Al3GaS3Se3 (R3, no. 146) by PBEsol (remark: doubtful) => static relative permittivity 19
MgZr3N (Pmmm, no. 47) by PBEsol (remark: without LO-TO splitting) => maximum zone-center phonon frequency (no LO-TO splitting) 584 cm^-1
Y2IrSi (Amm2, no. 38) by PET-OMAD-S (machine-learned potential) (remark: without LO-TO splitting) => maximum zone-center phonon frequency (no LO-TO splitting) 330 cm^-1
YV2Ga2 (I4/mmm, no. 139) by PET-OMat-S (machine-learned potential) (remark: without LO-TO splitting) => maximum zone-center phonon frequency (no LO-TO splitting) 258 cm^-1
SrZrPt2 (P4/mmm) by PET-OMat-S (machine-learned potential) => bulk modulus B_0 85 GPa
AgInAt4 (I-4) by HSE06 (remark: doubtful: it includes the strain energy of another functional's geometry) => E_f -0.8 eV atom⁻¹
Sr2Mg3O5 (Immm, no. 71) by r²SCAN => cell volume per atom 13 Å³ per atom
In6AlP4As3 (R3m, no. 160) by DSH+SOC => calculated band gap 1.1 eV
MgHgSiGeP4 (I-4, no. 82) by GLLB-SC (remark: doubtful) => electron effective mass m* 0.26 mₑ
CsBi2F7 (Cmmm, no. 65), at 2.5 GPa by r²SCAN => lowest zone-center optical phonon frequency (negative if imaginary) -93.76 cm^-1, average high-frequency dielectric constant 2.776, polarization-averaged long-wavelength refractive index 1.666
Co4ZrTaSi4 (Cmmm, no. 65), +0.8% biaxial strain parallel to (001) by HSE06 => electronic DOS in a window of about ±0.2 eV centered on the Fermi energy 0.294 states/eV per atom, strain-induced change in total energy 2.496 meV per atom, mean biaxial stress (tension positive) 3.856 GPa
Nb8AsP7 (Cmm2, no. 35), at 6 GPa by r²SCAN => electronic DOS in a window of about ±0.4 eV centered on the Fermi energy 0.213 states/eV per atom
BeZnSi2As4 (I-4) by SCAN0 => calculated direct band gap 2.526 eV
CdZn5S4Se2 (P3m1) by PBEsol => calculated band gap 1.3 eV
In3Al3NP5 (P3m1, no. 156), +1% strain applied along the [1-100] axis by r²SCAN (remark: without LO-TO splitting) => maximum zone-center phonon frequency (no LO-TO splitting) 523 cm^-1
CaRhCoP2 (I-4m2, no. 119), under +4.5% shear between [110] and [001] by r²SCAN => electronic DOS in a window of about ±0.2 eV centered on the Fermi energy 0.448 states/eV per atom, spin polarization near E_F 24.64 %, largest local magnetic moment (spin contribution) 1.108 Bohr magnetons, strain-induced change in total energy 8.233 meV per atom, shearing stress (τ) 3.933 GPa
Sr2PdAgN (P4/mmm, no. 123) by HSE06 => E_f -0.4 eV atom⁻¹
Sc5Y3N8 (P4mm, no. 99) by HSE06 => calculated band gap 1.0 eV
Li2AcBSe3S (Cm, no. 8) by r²SCAN => lowest zone-center optical phonon frequency (negative if imaginary) 80.60 cm^-1, average high-frequency dielectric constant 5.807, polarization-averaged long-wavelength refractive index 2.410
TaRuPtNi (Pmmm, no. 47) by PBEsol => calculated band gap 0.0 eV
MgHgZn2Se4 (P-4m2), -3% biaxial strain in the (001) plane by r²SCAN (remark: without LO-TO splitting) => maximum zone-center phonon frequency (no LO-TO splitting) 337 cm^-1
CsInF2Cl2 (P4/mmm, no. 123) by PBEsol+D3(BJ) => onset energy of strong light absorption (abs. coeff. 10/μm) 5.032 eV, spectral reflectance at 589 nm 7.737 %, n(589 nm) 1.771, extinction coefficient k at 589 nm 0.000, n(193 nm) 1.854, extinction coefficient k at 193 nm 0.369
MgYAu2Cd2 (P-3m1, no. 164) by HSE12s => calculated band gap 0.0 eV
CdHg3ZnS5 (Imm2, no. 44), at 2 GPa by LDA (remark: doubtful: the gap is so narrow that the bands may be crossed or inverted) => calculated band gap 0.1 eV
Cs6Te2SeS (P3, no. 143), cell parameters taken from Fr6Te2SeS by r²SCAN => average nearest-neighbour interatomic distance 3.417 Å, average distance from the Cs site to the atoms in its nearest-neighbour shell 4.206 Å
niobium mononitride (NbN) (Pm-3m, no. 221) by rMS-RPBEl => electronic DOS in a window of about ±0.2 eV centered on the Fermi energy 0.815 states/eV per atom
V4CoAg (P4/mmm) by r2SCAN+rVV10 => electronic DOS in a window of about ±0.2 eV centered on the Fermi energy 1.053 states/eV per atom
PdIn2 (Fm-3m) by LDA => cell volume per atom 21 Å³ per atom
Ta3Se2 (I4/mmm, no. 139) by vdW-DF3-opt1 => cell volume per atom 19 Å³ per atom
LiCdInSe3 (Cm, no. 8), +2.4% biaxial strain parallel to (001) by PBEsol => strain-induced change in total energy 4.698 meV per atom, mean biaxial stress (tension positive) 1.165 GPa
ZrGaSe (P4/nmm, no. 129) by r²SCAN => unit-cell edge length a 3.684 Å, lattice constant c 8.574 Å, mass density 6.848 g/cc, average nearest-neighbour interatomic distance 2.710 Å
BaSr2Sb2 (P-3m1) by PET-OMAD-S (machine-learned potential) => elastic stiffness coefficient c44 19.67 GPa, isotropic Poisson ratio (VRH) 0.291, polycrystalline longitudinal sound velocity 3.100 km s⁻¹, transverse sound velocity v_t of the polycrystalline aggregate 1.684 km s⁻¹, Debye characteristic temperature from elastic data 164.8 K